According to PET-OMat-S (machine-learned potential), orthorhombic Co2 Mn1 Ni4 Ru1 (Pmm2, #25) has a formation enthalpy of 0.05 eV/atom. At the PET-MAD-S 1.6+D3(BJ) (machine-learned potential) level, h-ScN (P6$_3$/mmc, #194) shows a polycrystalline shear modulus in the Voigt-Reuss-Hill approximation of 67.20 GPa, a Hill-averaged Young's modulus of 176.9 GPa, a ν$_H$ of 0.316, a longitudinal wave velocity of the polycrystalline aggregate of 8.194 km s⁻¹, a polycrystalline transverse sound velocity of 4.250 km s⁻¹ and an elastic Debye temperature θ$_D$ of 599.9 K. In experiments on ScN (Fm-3m), the Debye temperature is 721 K. According to DFT (LDA), orthorhombic K2 Mn1 S2 (Ibam, #72) (+1.6% uniaxial strain along [100]) (remark: doubtful) has an electron effective mass m* of 3.60 mₑ. According to GW (G0W0 from PBE), orthorhombic ordered Sn$_{0.25}$Si$_{0.75}$O$_2$ (Cmmm, #65) has a computed smallest valence-to-conduction band gap at the same k-point of 5.768 eV.